Within r²SCAN, MgP2 (Pna21) is found to have an electron effective mass of 0.50 m₀. Zn6S2Te3Se (Cm) was studied in HSE06, where its electron effective mass equals 0.16 m₀. K2ScSbS4 (P2/m) was studied in LDA, where its electron effective mass equals 0.85 m₀. B4PAsSb2 (R3m) was studied in mBJ, where its electron effective mass equals 0.33 m₀. Pb5Se4Te (Immm) was studied in rev-vdW-DF2 (remark: doubtful), where its electron effective mass equals 0.12 m₀. Within N12, BaHBr2 (P2/m) (remark: doubtful) is found to have an electron effective mass of 0.56 m₀. Within HISS, VBiO5 (C2/c) is found to have an electron effective mass of 1.01 m₀. Sn5CdSe6 (C2/m) was studied in r²SCAN (remark: doubtful: the gap is so narrow that the bands may be inverted), where its electron effective mass equals 0.21 m₀.